{"compound": "the reaction Si3H8* → SiH3SiH2* + SiH3* on Si-terminated MnP-type RhSi(011) (axes b < a < c) precovered with 12.6 Si per nm²", "system": "1.58 nm² cell", "method": "optB88-vdW//rev-vdW-DF2", "remark": "the same calculation in rev-vdW-DF2 missed its lab check on clean surfaces' barriers; the search may have missed a lower arrangement of the layer; it binds differently on the clean surface; the clean surface's value is doubtful", "ΔETS relative to the clean surface (gas-phase reference for both) [eV]": 0.31}
{"compound": "elementary step (CH₃)₃CNH₂* ⟶ CH₃C(CH₂)(CH₃)NH₂* + H* on a Ru(0001) surface precovered with 2,4-dimethylpentadienyl (C7H11) at 1.3 nm⁻²", "system": "1.59 nm² cell, dmpd: 2,4-dimethylpentadienyl", "method": "optB88-vdW//rev-vdW-DF2", "remark": "the same calculation in rev-vdW-DF2 missed its lab check on clean surfaces' barriers; the clean surface's cell may differ in width", "ΔETS relative to the clean surface (gas-phase reference for both) [eV]": 0.26}
{"compound": "the reaction ScCp3* → Sc(cyclo[CCHCHCHCH])Cp2* + H* on Al/Sc-terminated Al3Sc(111) precovered with 2.5 CH3CH(CH2)CH3 per nm²", "system": "2.03 nm² cell", "method": "RPBE//rev-vdW-DF2", "ΔETS relative to the clean surface (gas-phase reference for both) [eV]": 0.77}
{"compound": "cleavage of SiH₃N(CH₃)₂* into SiH₂N(CH₃)₂* and H* on CoSi(100) with Co/Si termination and 1.9 preadsorbed Cp per nm²", "system": "lateral cell area: 1.56 nm²", "method": "RPBE//rev-vdW-DF2", "remark": "the clean surface's cell may differ in width", "ΔETS relative to the clean surface (gas-phase reference for both) [eV]": 0.35}
{"compound": "SiH₄* → SiH₃* + H* on Ni/Si-terminated NiSi(111) with 8.6 preadsorbed CO per nm²", "system": "lateral cell area: 1.16 nm²", "method": "rev-vdW-DF2", "remark": "this method missed its lab check on clean surfaces' barriers; the surface itself rearranges; the layer rearranges into a higher form than its reference, and a lower one may exist; the barrier may be too low, as DFT didn't follow the whole path; the clean surface's value is doubtful; it binds differently on the clean surface", "ΔETS relative to the clean surface (gas-phase reference for both) [eV]": 0.96}
{"compound": "reaction Ni(CH2CHCH2)(Cp)* → Ni(CH2CHCH)(Cp)* + H* on Ni-terminated δ-Ni2Si(100) (axes b < a < c) precovered with 3.8 Cl per nm²", "system": "lateral cell area: 1.05 nm²", "method": "optB88-vdW//rev-vdW-DF2", "remark": "the same calculation in rev-vdW-DF2 missed its lab check on clean surfaces' barriers; the barrier may be too high, as the path starts above the reactants' lowest state; the layer rearranges into a higher form than its reference, and a lower one may exist; it binds differently on the clean surface", "ΔETS relative to the clean surface (gas-phase reference for both) [eV]": 0.77}
{"compound": "reaction MoH2Cp2* → MoHCp2* + H* on Si-terminated tetragonal MoSi2(112) precovered with 4.8 I per nm²", "system": "lateral cell area: 1.65 nm²", "method": "rev-vdW-DF2", "remark": "this method missed its lab check on clean surfaces' barriers; the surface itself rearranges; the layer rearranges into a higher form than its reference, and a lower one may exist; the clean surface was searched harder than the layer", "ΔETS relative to the clean surface (gas-phase reference for both) [eV]": 0.69}
{"compound": "reaction MoCp(CO)2(NO)* + H* → Mo(CO)2(NO)* + CpH* on Mo(321) precovered with 10.8 H per nm²", "system": "lateral cell area: 1.67 nm²", "method": "RPBE//rev-vdW-DF2", "remark": "the layer rearranges into a higher form than its reference, and a lower one may exist; only an estimate, as no saddle converged; the clean surface's cell may differ in width; the clean surface's value is doubtful; further bonds break past the saddle", "ΔETS relative to the clean surface (gas-phase reference for both) [eV]": 3.33}
{"compound": "reaction Ni(CH2CHCH2)(Cp)* → Ni(Cp)* + CH2CHCH2* on Al/Ni-terminated NiAl(110) precovered with 4.3 C2H5 per nm²", "system": "lateral cell area: 0.94 nm²", "method": "optB88-vdW//rev-vdW-DF2", "remark": "the same calculation in rev-vdW-DF2 missed its lab check on clean surfaces' barriers; the layer rearranges into a higher form than its reference, and a lower one may exist; DFT didn't follow the whole path; the clean surface's value is doubtful; it binds differently on the clean surface", "ΔETS relative to the clean surface (gas-phase reference for both) [eV]": 0.82}
{"compound": "decomposition of (CH₃)₃CNH₂* into CH₃C(CH₂)(CH₃)NH₂* and H* over Rh(111) with MeCp preadsorbed at 1.9 × 10¹⁴ cm⁻²", "system": "lateral cell area: 1.57 nm²", "method": "r2SCAN+rVV10//rev-vdW-DF2", "remark": "the same calculation in rev-vdW-DF2 missed its lab check on clean surfaces' barriers; the slab's lower magnetic state isn't used; the clean surface's cell may differ in width", "ΔETS relative to the clean surface (gas-phase reference for both) [eV]": 0.41}
{"compound": "decomposition of CH₃CH(CH₃)OH* into CH₃CH(CH₂)OH* and H* over Ir(111) with MeCp preadsorbed at 1.9 × 10¹⁴ cm⁻²", "system": "lateral cell area: 1.61 nm²", "method": "r2SCAN+rVV10//rev-vdW-DF2", "remark": "the same calculation in rev-vdW-DF2 missed its lab check on clean surfaces' barriers; it binds differently on the clean surface; the clean surface's cell may differ in width", "ΔETS relative to the clean surface (gas-phase reference for both) [eV]": 0.38}
{"compound": "surface reaction MoCl₄* → MoCl₃* + Cl* on silicon-terminated Mo₃Si(110) precovered with 7.4 CH₃/nm²", "system": "lateral cell area: 1.35 nm²", "method": "rev-vdW-DF2", "remark": "this method missed its lab check on clean surfaces' barriers; the layer has a lower arrangement that the search missed; the layer rearranges into a higher form than its reference, and a lower one may exist; it binds differently on the clean surface", "ΔETS relative to the clean surface (gas-phase reference for both) [eV]": 3.82}